When PtPdAgZn [Pmmm] is calculated with r²SCAN, the minimum optical phonon frequency ω_min at the Γ point (imaginary modes negative) is 95.07 cm⁻¹.
When In2CF2 [P-3m1] is calculated with rVV10, the minimum optical phonon frequency ω_min at the Γ point (imaginary modes negative) is 100.4 cm⁻¹.